First-principles data

bixbyite In2O3 [Ia-3, no. 206], pair made of an In vacancy and a Ga atom occupying an In lattice site, charge 0, spin 1/2, on the In site with 6 O at a mean 2.19 Å and the In site with 6 O at a mean 2.19 Å, about C1 symmetry, nucleus: In with 6 O at 2.13 to 2.44 Å, 3.28 Å from the atom with the most spin by HSE06 hybrid DFT (remark: the isotropic part lacks core polarization) => isotropic ¹¹⁵In hyperfine coupling a -32.4 MHz, axial ¹¹⁵In hyperfine coupling b (A∥ = a + 2b) 0.74 MHz
InGaZnO4 [P2/m], Al on Ga's site next to a vacancy of Ga, Ga and Zn ordered in rows, charge -2, spin 1/2, about Cs symmetry, nucleus: In with 6 O at 2.15 to 2.23 Å, 4.4 Å from the atom with the most spin, mean of 2 alike by HSE06 hybrid DFT (remark: the isotropic part lacks core polarization) => isotropic ¹¹⁵In hyperfine coupling a -11.2 MHz, axial ¹¹⁵In hyperfine coupling b (A∥ = a + 2b) 0.52 MHz